First-principles data

cubic Ne [Fm-3m], 4 GPa / mTASK (remark: doubtful) / direction-averaged hole mass mh (harmonic mean): 4.745 m0
monoclinic benzene (C6H6) / r²SCAN+D3(BJ) (remark: doubtful) / direction-averaged hole mass mh (harmonic mean): 2.526 m0
Rb3NbO4 [I-42m] / SCAN / direction-averaged hole mass mh (harmonic mean): 4.030 m0
triclinic Sr4PSbICl [P-1], P-1 ordering / DFT-PBEsol (remark: doubtful) / direction-averaged hole mass mh (harmonic mean): 0.625 m0
orthorhombic HfO2 [Pca21] / HLE16 / direction-averaged hole mass mh (harmonic mean): 2.107 m0
trigonal CdMnPbF6 [P312] / BEEF-vdW / direction-averaged hole mass mh (harmonic mean): 3.504 m0 / highest spin magnetic moment among all atomic sites: 4.578 μ_B
rhombohedral NbCu3Se3Te [R3m] / SCAN / direction-averaged hole mass mh (harmonic mean): 0.550 m0
Al2Ga2S5Se [C2] / DFT-PBEsol / direction-averaged hole mass mh (harmonic mean): 0.610 m0